| compound | symmetry | case | experimental value | method | result |
|---|---|---|---|---|---|
| Ba₂BiTaO₆ | Pmm2 | (100) plane strained biaxially by +1.5% | - | PET-OMAD-S (machine-learned potential) | strain energy per atom 2.441 meV/atom; average in-plane normal stress (+ tensile, − compressive) 1.461 GPa |
| Rb₂CaZnF₆ | P4/mmm | - | - | DFT (PBEsol) | electron band mass 0.55 m0 |
| Co₃NiSi₈ | C2/m | uniaxial [001] strain of -3.6%, laterally clamped | - | DFT (PBE) | electronic DOS in a window of about ±0.4 eV centered on the Fermi energy 0.265 states/eV per atom; strain energy per atom 15.97 meV/atom; uniaxial stress (tension positive) -11.24 GPa |
| double perovskite Ba2MgWO6 | Fm-3m | -4.5% uniaxial strain along [001] | - | DFT (PBEsol) | calculated band-gap energy 2.68 eV |
| NaMn₂F₆ | P321 | - | - | r2SCAN meta-GGA | net magnetization 1.00 μB/atom |
| hafnium mononitride (HfN) | F4̄3m | pressurized to 5 GPa | - | DFT (PBEsol) | electronic DOS in a window of about ±0.2 eV centered on the Fermi energy 0.309 states/eV per atom; enthalpy relative to the P63/mmc phase 426.6 meV/atom |
| LaBi2FeO6 | R3 | at 10 GPa | - | PBE0 | net magnetization 0.50 μB/atom |
| CsBiO2 | R-3m | - | - | DFT (PBE) | harmonic mean of the directional hole effective masses 1.588 m0 |
| LiRuIn₂ | Fm3̄m | (110) plane strained biaxially by +4.5% | - | DFT (PBE) | lowest zone-centre optic mode frequency (negative when imaginary) 86.16 cm-1 |
| LaYCuS4 | I4mm | at 20 GPa | - | DFT (PBEsol) | (V − V0)/V0 -15.16 % |
| TaNb4N5 | Amm2 | +1.6% biaxial strain in the (010) plane | - | MACE-MPA-0 (machine-learned potential) | strain energy per atom 12.72 meV/atom; average in-plane normal stress (+ tensile, − compressive) 11.38 GPa |
| Co3Pt3Cu6B5 | P-62m | - | - | DFT (PBE) | volume 10.7 Å3/atom |
| cubic perovskite CsHgF₃ | - | - | - | DFT (PBEsol) | formation energy per atom -1.99 eV atom⁻¹ |
| PtNiGeSi | P2₁/m | - | - | PET-OMAD-S (machine-learned potential) | volume 14.0 Å3/atom |
| fluorite-type silicon dioxide | - | - | SiO2 (amorphous, fused quartz glass): density 2.2 g/cm³ (293 K) | DFT (PBE) | mass per unit volume 4.116 g/cm^3; avg. NN distance rNN 1.989 Å; unit-cell parameter a 4.594 Å; d_min(Si–any atom) 1.989 Å |
| YbSi | Cmcm | (100) plane strained biaxially by +2% | - | DFT (PBEsol) | electronic DOS in a window of about ±0.2 eV centered on the Fermi energy 1.942 states/eV per atom |